Calculated properties

α-Al₂O₃, point defect C_O, charge +4, C relaxed off the site, like an interstitial beside a vacancy, no free-carrier scattering, 1e20 defects/cm³, averaged over directions / PBEsol (partly with r2SCAN force constants) + T-matrix and Boltzmann transport (remark: the same calculation in r2SCAN missed its lab check on dopants that give free carriers; the defect's scattering is probably a little low) / lattice thermal conductivity at 300 K (with only the defect's force-constant change) 23.6 W/(m K)
amorphous In-Ga-Zn oxide (In:Ga:Zn = 3:1:2), O atom (bonded to 1 In, 1 Ga and 2 Zn at 1.87 to 2.32 Å), defect-free, quenched sample 5 / HSE06 on r2SCAN geometries (remark: such values missed their lab check; a learned potential made the glass; the sign means little, as η is near 1) / quadrupole coupling C_Q of ¹⁷O 2.27 MHz
clean monoclinic WO₃(001), ordered monolayer of the thiol C10H5F17S (R-SH → RS* + H*, R = 1H,1H,2H,2H-perfluorodecyl, H* on a surface anion), 3.69 molecules per nm², 2 per cell / BEEF-vdW on rev-vdW-DF2 geometries (remark: this kind of calculation missed its lab check; such changes were mostly too negative; protons moved, so the layer isn't quite the equation's product) / change in work function on coating (the step in the vacuum level, with no band bending) -0.42 eV
non-crystalline In–Ga–Zn oxide with [In]:[Ga]:[Zn] = 1:1:2, O atom (bonded to 1 In, 1 Ga and 2 Zn; 3.52 Å from the defect) at an O vacancy (charge 0; the missing O was bonded to 2 In and 2 Zn; nearest metals Zn at 1.7 Å, In at 1.7 Å, In at 2.3 Å, Zn at 3.0 Å and Ga at 3.5 Å) / LAK on r2SCAN geometries (remark: such values missed their lab check; a learned potential made the glass; the structure isn't a minimum in HSE06; the sign means little, as η is near 1) / quadrupole coupling C_Q of ¹⁷O -3.48 MHz